First-principles data

HoOCl (P4/ncc), orbitals: Cl Ho O
functional: r2SCAN+rVV10
remark: 4f moments left out
2D magnetization M2D of a freestanding layer: 0 μB per nm²